Calculated properties

DD-RSH-CAM predicts that a phosphorus interstitial (P_i) in magnesium oxide (space group Fm-3m, no. 225) (remark: a lower state may be missing; an unsure finite-size correction; the host's gap may be too wide; this method missed its lab check) has a charge-state transition level (5+/3+) referenced to the VBM of 2.94 eV and a charge-state transition level (5+/3+) under the CBM of 5.59 eV.